Simulation summary

FeAs₂O (#26) / GW (G0W0@r²SCAN) (remark: doubtful) / computed gap between filled and empty levels: 0.468 eV
MgC₂ (#136), substitutional gold on the magnesium site (Au_Mg), 6.25% Au doping / hybrid DFT (HSE06) / computed gap between filled and empty levels: 1.462 eV / net spin moment of the cell: 1 μB / largest spin moment on one atom: 0.396 μB
zinc-blende HgSe, substitutional hafnium on the mercury site (Hf_Hg), site fraction 1/16 / DFT (r2SCAN) / computed gap between filled and empty levels: 0.000 eV
FeF₃ (#141), substitutional ruthenium on the iron site (Ru_Fe), site fraction 1/8 / WC (remark: doubtful: the moment doesn't fit the electron count, so bands are partly filled on this k-mesh) / computed gap between filled and empty levels: 0.000 eV
CuAu-ordered CuInS₂ (#115), substitutional silver on the copper site (Ag_Cu), 12.5% Ag doping / DFT (LDA) / computed gap between filled and empty levels: 0.182 eV
Zr2TiSe6 (P-3m1), In substituting for Zr, 1 in 8 / OFR2 (remark: doubtful: a missing or small moment may come from starting with too little spin, or none) / computed gap between filled and empty levels: 0.000 eV
FeSi-type RuSi (P213), Mo substituting for Si, 1 in 16 / hybrid DFT (HSE06) / computed gap between filled and empty levels: 0.000 eV
2H-WTe₂, substitutional zirconium on the tungsten site (Zr_W), site fraction 1/8 / vdW-DF / computed gap between filled and empty levels: 0.000 eV
Cd2Sn2PSb3 (C2), Bi substituting for Cd, 25% Bi / DFT-PBEsol / computed gap between filled and empty levels: 0.000 eV
HfS₃ (#11), substitutional lead on the sulfur site (Pb_S) (site 2 of 3), site fraction 1/24 / hybrid DFT (HSE06) / computed gap between filled and empty levels: 0.000 eV
In₆AlP₅Sb₂ (#1), substitutional germanium on the antimony site (Ge_Sb) (site 1 of 2), site fraction 1/4 / DFT (LDA) / computed gap between filled and empty levels: 0.000 eV
MgZnBi, neutral magnesium antisite on the bismuth site (Mg_Bi) in a sheet, calculated in a cell of 24 atoms / TASK / computed gap between filled and empty levels: 0.000 eV
In₄Ga₂PAs₅ (#6), substitutional germanium on the gallium site (Ge_Ga) (site 1 of 2), 25% Ge doping / DFT (LDA) / computed gap between filled and empty levels: 0.000 eV
LiAuS₂ (#12), substitutional phosphorus on the sulfur site (P_S), 5.56% P doping / DFT-PBEsol (remark: doubtful: the moment doesn't fit the electron count, so bands are partly filled on this k-mesh) / computed gap between filled and empty levels: 0.000 eV
MgYHgTl (#216), neutral thallium antisite on the yttrium site (Tl_Y), calculated in a cell of 32 atoms / WC / computed gap between filled and empty levels: 0.000 eV
LaPtSb (#194) / DFT (r2SCAN) / computed gap between filled and empty levels: 0.000 eV
ZB InP, substitutional rhenium on the indium site (Re_In), site fraction 1/16 / MS1 / computed gap between filled and empty levels: 0.556 eV
Hf₂Ni₂AlSb (#43), substitutional scandium on the hafnium site (Sc_Hf), site fraction 1/8 / hybrid DFT (HSE06) / computed gap between filled and empty levels: 0.000 eV
SrMnSn (P4/nmm), neutral Sr vacancy, 24-atom cell / DFT (r2SCAN) / computed gap between filled and empty levels: 0.000 eV
Nb₂O₅ (#2), substitutional gallium on the niobium site (Ga_Nb), site fraction 1/8 / hybrid DFT (HSE06) / computed gap between filled and empty levels: 0.351 eV / net spin moment of the cell: 2 μB / largest spin moment on one atom: 0.944 μB
Al₅NAs₃Sb (#8), substitutional silicon on the arsenic site (Si_As) (site 1 of 3), site fraction 1/18 / hybrid DFT (HSE06) / computed gap between filled and empty levels: 0.000 eV
In₆N₅As (#156) / rVV10 / computed gap between filled and empty levels: 0.000 eV
Ge₅Si (#157), substitutional carbon on the silicon site (C_Si), site fraction 1/6 / GFN1-xTB (tight binding) / computed gap between filled and empty levels: 0.000 eV
rhombohedral As₂Te₃, substitutional silicon on the tellurium site (Si_Te) (3-fold site), site fraction 1/21 / DFT-PBEsol / computed gap between filled and empty levels: 0.000 eV